First-principles data

| formula | space group | method | bulk modulus B$_0$ [GPa] |
|---|---|---|---|
| Ba4GeP | P4/mmm | DFT-PBEsol | 27 |